Simulation summary

[RPBE] interfacial C in the Rh(111)/N-TiN(111) coincidence interface (N-terminated TiN), areal solute density 1/1.00 nm⁻², commensurate 16:13 surface cells, θ = 13.9°, ε(TiN) = -0.4%, -0.4% (remark: not checked against measurements; an idealized interface, with no sites tried inside the TiN): energy change on moving the solute from an interstitial site in bulk Rh to the most stable segregation site = -0.14 eV
[DFT-PBEsol] H at the Σ3 symmetric tilt boundary with (111) boundary plane and [1-10] tilt axis in fcc Rh, one segregated atom for every 0.75 nm² of boundary (remark: the same calculation in r2SCAN missed its lab check): energy change on moving the solute from an interstitial site in bulk Rh to the most stable segregation site = 0.01 eV
[DFT-r2SCAN] N at the coincidence interface of Rh(111) with N-terminated wurtzite AlN(000-1), substituting on the most compressed Rh site, one solute atom per 0.75 nm², matched at 4:3 surface cells, rotated by 30°, AlN strained by -0.1% and -0.1% (remark: not checked against measurements; an idealized interface, with no sites tried inside the AlN; the solute relaxes over 1 Å off that site): segregation energy with respect to the interstitial solute in bulk Rh (negative if bound) = 0.03 eV
[DFT-PBEsol] H impurity at a coherent Rh(111)–Ru(0001) interface, area per solute 0.75 nm², surface cell ratio 1:1, relative rotation 0°, residual Ru strain -0.6% / -0.6% (remark: not checked against measurements; an idealized interface, with no sites tried inside the Ru): energy change on moving the solute from an interstitial site in bulk Rh to the most stable segregation site = -0.04 eV